Computed values

r2SCAN+rVV10 predicts that the reaction AlCl3 → AlCl2* + Cl* (dissociative adsorption) on bare p(2×2)-reconstructed Si(100) with tilted dimers (1.18 nm² cell) has a Δμ (outward, per cell), adsorbed products minus pre-step surface of -0.51 e Å.
r2SCAN+rVV10 gives the etch step (*O)SiF3 + HCl(g) + NH3(g) → *OH + NH3(g) + SiClF3(g) (HCl breaking the last Si-O back bond, with NH3 as the proton's relay; once the site has reacted with 2 HF) on α-cristobalite SiO2(101) with 4.9 single silanols per nm² (1.63 nm² cell) a shift in the out-of-plane dipole per cell relative to the pre-step surface (positive toward vacuum, after reaction and loss of any volatile product) of 0.21 e Å.